Computed values

With r²SCAN with HSE06 band edges, we obtain for erbium at the copper position in dicopper sulfide [P43212, #96] (in the growth limit that most favours this defect) (remark: further charges may be stable) a formation energy (E_F = E_g/2) of 2.77 eV.